crystal & space group & system & functional & remark & result & experimental value \\
\hline
TaRh$_3$ & No. 139 & - & PBEsol & - & density of states within about 0.2 eV of the Fermi energy 0.723 states/eV per atom; G$_{VRH}$ 156.2 GPa; Hill-averaged Young's modulus 397.1 GPa; elastic tensor component C$_{11}$ 430.3 GPa; elastic tensor component C$_{12}$ 223.1 GPa; elastic tensor component C$_{13}$ 212.4 GPa & - \\
IrTi$_4$Al$_5$ & No. 123 & - & PBEsol & - & density of states within about 0.2 eV of the Fermi energy 0.806 states/eV per atom; G$_{VRH}$ 80.68 GPa; Hill-averaged Young's modulus 201.5 GPa; elastic tensor component C$_{11}$ 248.6 GPa; elastic tensor component C$_{12}$ 64.79 GPa; elastic tensor component C$_{13}$ 101.8 GPa & - \\
rutile MgF$_2$ & - & (110) in-plane biaxial strain of +2% & HSE06 & - & calculated E$_{gap}$ 9.22 eV & unstrained MgF2 (P42/mnm): band gap 12.2 eV \\
PbSnTeSe & No. 25 & uniaxial strain ε = -1% along [100] & HSE06 & - & calculated E$_{gap}$ 0.27 eV & - \\
Mg$_2$SnS$_4$ & No. 121 & (100) in-plane biaxial strain of +3.6% & HSE06 & - & cell parameter along the c axis 10.89 angstrom; ρ 2.680 g/cm³; average distance from each atom to its closest neighbor 2.420 angstrom; shortest center-to-vertex distance in the S coordination polyhedron 2.400 angstrom; longest center-to-vertex distance in the S coordination polyhedron 2.472 angstrom; ε$_{zz}$ (z normal to the (100) plane) -4.607 % & unstrained Mg2SnS4 (orthorhombic, Pnma): density 3.237 g/cm³ (single crystal, calculated from X-ray cell) \\
CoC4N2H4F2 & Cmmm & - & HSE06 & not the ground state & calculated E$_{gap}$ 2.23 eV & - \\
NaScSn$_2$O$_6$ & No. 146 & - & PBEsol & - & formation energy -2.21 eV/atom & - \\
TiMnCoGa & No. 216 & - & LDA & - & bulk modulus K 223 GPa & - \\
Ni5TiS2 & I4/mmm & - & r2SCAN+rVV10 & - & formation energy -0.50 eV/atom & - \\
GeP$_4$S$_7$ & No. 164 & - & r2SCAN+rVV10 & - & calculated smallest direct gap 0.351 eV & - \\
Rb$_2$InBiCl$_6$ & No. 146 & - & HSE06 & - & calculated E$_{gap}$ 2.98 eV & - \\
TiTaRe2Mo2 & Imm2 & at 10 GPa & MS-PBEl & - & calculated E$_{gap}$ 0.00 eV & - \\